Computed values

Task: estimate the r2SCAN meta-GGA result for BaCaP6 (P1).
Answer: magnetic moment per atom 0.00 Bohr magnetons per atom

Q: What does r2SCAN meta-GGA give for LaTcRh2Ga2 (#65)?
A: The magnetic moment per atom is 0.23 Bohr magnetons per atom.

Q: What does r2SCANh give for cubic Cu3N?
A: The magnetic moment per atom is 0.00 Bohr magnetons per atom.

Task: estimate the r2SCAN meta-GGA result for SrCN2 (#140).
Answer: magnetic moment per atom 0.00 Bohr magnetons per atom

Q: What does r2SCAN+D4 give for GaAsO3 (#160)?
A: The magnetic moment per atom is 0.00 Bohr magnetons per atom.

Q: What does r2SCAN meta-GGA give for Fe4Cu2Be9Si3 (#5)?
A: The magnetic moment per atom is 0.00 Bohr magnetons per atom.

Task: estimate the r2SCAN meta-GGA result for PbMgCdO4 (#36).
Answer: magnetic moment per atom 0.00 Bohr magnetons per atom

Task: estimate the r2SCAN meta-GGA result for NiPd (P4/nmm).
Answer: magnetic moment per atom 0.55 Bohr magnetons per atom